Calculated properties

Formula	Case	Theory	Remark	Result
the reaction Rh(C2H4)F5* → RhF5* + C2H4* on Rh(111)	-	harmonic transition-state theory on RPBE//rev-vdW-DF2	-	log10 of the forward rate coefficient in s⁻¹ at 200 °C -1.6; log10 of the forward rate coefficient in s⁻¹ at 300 °C 1.2; log10 of the forward rate coefficient in s⁻¹ at 400 °C 3.2; log10 of the site-normalized backward rate constant in s⁻¹ at unit coverages, 300 °C 1.3
decomposition of chemisorbed or physisorbed Al(CH₃)₃Br to surface-bound Al(CH₃)₃ and Br on Al/Sc-terminated Al₃Sc(111)	-	rev-vdW-DF2	-	Al-Br separation at the saddle point for the dissociating bond 3.43 Å; magnitude of the imaginary frequency at the transition state in the rigid-slab approximation 37 cm^-1; net QTAIM charge on the adsorbate in the transition state -0.84 e; ZPE correction to the forward barrier -0.01 eV
InGaZnO4 (R3m) with F on 1.56% of the O sites (7.7×10²⁰ cm⁻³)	crystal with Ga and Zn in separate layers, periodic array of neutral dopants, site beside 1 Ga and 3 Zn, at the undoped r2SCAN lattice, site symmetry 3m, no spin-orbit coupling	DFT-r2SCAN	not checked against measurements; another form is close in energy, and other methods may prefer it	band velocity renormalization v/v_undoped at the Fermi surface (corrected for Brillouin-zone folding) 1; spectral weight of the band crossing EF after unfolding 99 %; F band character at EF 0.4 %; site-projected band weight at the Fermi surface (replaced atom, before doping) 0.7 %
amorphous Si₃N₄ surface with 4.3 NH₂ nm⁻² and 4.3 NH nm⁻²	aniline adsorbed, A = 1.16 nm² per cell	r2SCAN+rVV10	not checked against measurements; one patch of a glass that a learned potential made; the reference surface relaxed to a lower form; the slab has a lower form	molecular ΔE_ads (negative for binding) -0.89 eV
gas-phase reaction Ru(iPr-amd)3 → Ru(iPr-amd)2 + iPr-amd	iPr-amd: N,N'-diisopropylacetamidinato	r2SCAN-D4//PBE0-D3(BJ)	not checked against measurements	bond dissociation enthalpy (BDE) at 298 K 298.8 kJ mol⁻¹
gaseous TiCl3(NH2)	-	PBE0-D3(BJ)	-	min. d(Ti-Cl) (central atom–ligand) 2.182 Å; longest Ti–Cl distance from central atom to ligand 2.193 Å; coordination bond length Ti-N, central atom to ligand 1.839 Å; IAO atomic charge at the Ti center 1.26 e; QTAIM charge on the central Ti 2.10 e
gas-phase reaction HfBr3 → HfBr2 + Br	-	ωB97M-V//PBE0-D3(BJ)	not checked against measurements; spin-contaminated	molar reaction enthalpy at 298 K 412.7 kJ mol⁻¹
gaseous V(SiH3)3⁻	quartet, anion of: tris(silyl)vanadium	ωB97X-D3(BJ)	-	zero-point energy 1.891 eV
NH₃⁺ formation by elimination of neutral TiCl₂ from gas-phase TiCl₂(NH₃)⁺	-	ωB97M-V//ωB97X-D3(BJ)	not checked against measurements	0 K dissociation energy 4.50 eV
B at the Σ9 (114)[1-10] symmetric tilt grain boundary in bcc Mo	one solute atom per 0.84 nm²	DFT-r2SCAN	only its sign was checked against measurements	Δ(2γ_int) per solute atom in the Rice-Wang model, solute in the as-cleaved position (negative = embrittling) 0.48 eV; ΔW_sep (solute at its as-cleaved surface site) 0.09 J/m2
amorphous InGaZnO₄ with a low mass density of 5.53 g cm⁻³	O atom (bonded to 3 In and 1 Zn; 3.03 Å from the defect) at an O vacancy (charge +2; the missing O was bonded to 3 In and 1 Ga; nearest metals Ga at 2.1 Å, In at 2.4 Å, In at 2.4 Å, In at 2.6 Å and In at 3.1 Å)	LAK on r2SCAN geometries	such values missed their lab check; a learned potential made the glass; the sign means little, as η is near 1	¹⁷O QCC (C_Q) 1.53 MHz
O₂ on an initially clean (100) surface of Si₀.₅Ge₀.₅ with tilted (buckled) dimers in a p(2×2) arrangement	coverage 0.82 per nm², reacted: split into O (on Si) and O (on Ge and Si), 1 O-O bond opened	rev-vdW-DF2//r2SCAN+rVV10	the same calculation in r2SCAN+rVV10 missed its lab check; one random arrangement of the alloy; other products may be lower	adsorption energy with surface reaction, referenced to the gas-phase molecule (exothermic negative) -7.02 eV